DFT results

## AuCN [P6mm]
r2SCAN+rVV10 shifted to the HSE06 gap results
refractive index n (λ → ∞): 2.49
optical permittivity ε_opt: 6.19
optical constant n at 589 nm: 3.09
birefringence in the long-wavelength limit: 0.088
birefringence (λ = 589 nm): 0.602
direct absorption onset at α = 1 μm⁻¹: 2.02 eV

## RbPbTmBr₆ [P312]
r2SCAN+rVV10 shifted to the HSE06 gap results
refractive index n (λ → ∞): 1.86
optical permittivity ε_opt: 3.45
optical constant n at 589 nm: 1.91
birefringence in the long-wavelength limit: 0.048
birefringence (λ = 589 nm): 0.057
Abbe number Vd: 22

## GdPSe₂S₂ [P1̄]
r2SCAN+rVV10 shifted to the HSE06 gap results
refractive index n (λ → ∞): 2.45
optical permittivity ε_opt: 6.00
optical constant n at 589 nm: 2.60
birefringence in the long-wavelength limit: 0.161
birefringence (λ = 589 nm): 0.202
direct absorption onset at α = 1 μm⁻¹: 3.02 eV

## C6H4Ag2AsNO6 [P21]
r2SCAN+rVV10 shifted to the HSE06 gap results
refractive index n (λ → ∞): 1.92
optical permittivity ε_opt: 3.67
optical constant n at 589 nm: 2.01
birefringence in the long-wavelength limit: 0.113
birefringence (λ = 589 nm): 0.117
direct absorption onset at α = 1 μm⁻¹: 2.50 eV